| Formula | Symmetry | expt. | Functional | Result |
|---|---|---|---|---|
| pyrochlore Sc₂Ge₂O₇ | - | Sc2Ge2O7 (C2/m): refractive index = 1.847 | r²SCAN0, of the electrons alone, at long wavelengths | birefringence 0.000; refractive index 1.971 |
| ThB₁₂ | Fm3̄m | - | the bands' velocities (r²SCAN, with PBEsol's spin-orbit correction) | plasma energy in r2SCAN, with any correction for spin-orbit coupling 5.85 eV |